Computed values

- rutile MgF₂ in #136, Ptᵢ: DFT-HSE06 (remark: a lower state may be missing; this method missed its lab check on levels) zero phonon line (hole capture at charge 0) 5.20 eV, relaxation energy (hole capture at charge 0) 2.17 eV, mean phonon energy (hole capture at charge 0) 44 meV, classical barrier to nonradiative capture (hole capture at charge 0) 1.06 eV, emission peak if radiative (hole capture at charge 0) 3.03 eV, emission width at 300 K (hole capture at charge 0) 0.88 eV
- cubic Sc₂O₃, Coᵢ: DD-RSH-CAM (remark: a lower state may be missing; this method missed its lab check on levels) zero phonon line (hole capture at charge +1) 4.59 eV, relaxation energy (hole capture at charge +1) 1.09 eV, mean phonon energy (hole capture at charge +1) 73 meV, lower bound on the Huang Rhys factor (hole capture at charge +1) 14.8, classical barrier to nonradiative capture (hole capture at charge +1) 2.82 eV, emission peak if radiative (hole capture at charge +1) 3.50 eV
- Al3 As4 In1 in #215, Pdᵢ, an ordered alloy: r²SCAN with HSE06 band edges (remark: a lower state may be missing) zero phonon line (electron capture at charge +1) 1.96 eV, relaxation energy (electron capture at charge +1) 0.25 eV, emission width at 300 K (electron capture at charge +1) 0.28 eV
- Al1 Ga3 P4 in #215, Ca_Ga, an ordered alloy: r²SCAN with HSE06 band edges (remark: this method missed its lab check on levels) zero phonon line (electron capture at charge 0) 1.91 eV, relaxation energy (electron capture at charge 0) 0.21 eV, mean phonon energy (electron capture at charge 0) 28 meV, lower bound on the Huang Rhys factor (electron capture at charge 0) 7.6, classical barrier to nonradiative capture (electron capture at charge 0) 3.38 eV, emission width at 300 K (electron capture at charge 0) 0.26 eV
- zinc blende GaSb, K_Ga: r²SCAN+rVV10 with HSE06 band edges (remark: an unsure finite-size correction; a charge may not be stable) zero phonon line (hole capture at charge -2) 0.45 eV
- GaAlSb2 in P-4m2, Ti on Al's site, an ordered alloy: DD-RSH-CAM (remark: this method missed its lab check on levels) zero phonon line (hole capture at charge -1) 0.62 eV, relaxation energy (hole capture at charge -1) 0.08 eV, emission peak if radiative (hole capture at charge -1) 0.54 eV, emission width at 300 K (hole capture at charge -1) 0.15 eV
- monoclinic As₂Se₃, Ba_As, on the 4e site with 3 Se neighbours at a mean 2.42 Å: r²SCAN+rVV10 with HSE06 band edges (remark: this method missed its lab check on levels) zero phonon line (electron capture at charge 0) 1.44 eV, relaxation energy (electron capture at charge 0) 0.74 eV, mean phonon energy (electron capture at charge 0) 13 meV, lower bound on the Huang Rhys factor (electron capture at charge 0) 57.4, classical barrier to nonradiative capture (electron capture at charge 0) 0.16 eV, emission width at 300 K (electron capture at charge 0) 0.47 eV
- alpha-As₂Te₃, substitutional vanadium impurity at the arsenic site, on the 4i site with 6 Te neighbours at a mean 2.87 Å: r²SCAN+rVV10 with HSE06 band edges (remark: this method missed its lab check on levels) zero phonon line (hole capture at charge -1) 0.47 eV, relaxation energy (hole capture at charge -1) 0.09 eV, emission width at 300 K (hole capture at charge -1) 0.16 eV